DFT results

| crystal | space group | case | theory | result |
|---|---|---|---|---|
| CO<sub>2</sub> | P4<sub>2</sub>/mnm, No. 136 | - | r2SCAN+rVV10 | distance to the next valence band 0.00 eV |
| NaTl2HgCl5 | Cmc21 | - | r2SCAN+rVV10 | nearest neighbours (Hg–Cl) 2.59 Å; nearest neighbours (Na–Cl) 2.59 Å; nearest neighbours (Tl–Cl) 3.07 Å |
| TeSe<sub>2</sub> | Cmmm, No. 65 | - | r2SCAN+rVV10 | field gradient Vzz (Te) -114 ×10²¹ V/m²; field gradient's asymmetry (Te) 0.03; field gradient Vzz (Se) 33.3 ×10²¹ V/m²; field gradient's asymmetry (Se) 0.20 |
| Y<sub>4</sub>RuIr<sub>3</sub> | I4/mmm, No. 139 | 99Ru Mössbauer spectrum | r²SCAN | isomer shift against Ru metal (Ru) -0.27 mm/s; quadrupole coupling (Ru) 0.05 mm/s |
| SrPd4Ga8 | I4/mmm | - | r²SCAN | mean Bader basin volume (Sr) 17.4 Å³; mean Bader basin volume (Pd) 18.4 Å³; mean Bader basin volume (Ga) 15.8 Å³ |
| ordered Mg<sub>1.5</sub>Zn<sub>4.5</sub>Ag | Immm, No. 71 | - | r²SCAN | states at the Fermi level per eV per atom of its element (Ag 4d) 0.043; states at the Fermi level per eV per atom of its element (Zn 3d) 0.006 |
| LiPu(HF<sub>2</sub>)<sub>2</sub>F<sub>2</sub> | P2<sub>1</sub>/c, No. 14 | - | HSE | calculated band gap 3.80 eV |
| CsAcMnTe<sub>3</sub> | P2<sub>1</sub>/m, No. 11 | - | r2SCAN+rVV10 shifted to the HSE06 gap | calculated onset above band gap 0.27 eV; onset of direct absorption at 10 per μm 2.85 eV; direct absorption at 589 nm 0.00 per μm; efficiency of an ideal solar cell 0.5 μm thick by direct absorption 7.8 % |